First-principles data

1. HfSn₄Se₁₀ in P3̄m1, -1% biaxial strain in the (0001) plane: LDA hole mass (harmonic mean over directions) 0.262 m_e